At the RPBE on r2SCAN geometries level, Os in solid solution in N1 Zr1 [#225] (element-rich limits at μ_i = μ_i(pure element) or where a vacancy formation energy reaches zero, other compounds neglected) (remark: the same calculation in r2SCAN missed its lab check) shows a Q (V_N mechanism, equilibrium, Zr-rich, from the most stable site) of 2.89 eV and an activation energy for N-vacancy-mediated diffusion at equilibrium under N-rich conditions, referenced to the most stable site of 8.00 eV.